Simulation summary

| Formula | System | Functional | Remark | Segregation energy ΔE_seg from a bulk Cu substitutional site (negative if bound) [eV] |
|---|---|---|---|---|
| Al at the Σ27 (115)[1-10] symmetric tilt grain boundary in fcc Cu | substituting for Cu 0.3 Å from the boundary plane, one solute atom per 1.00 nm² | DFT (r2SCAN) | this method missed its lab check | 0.01 |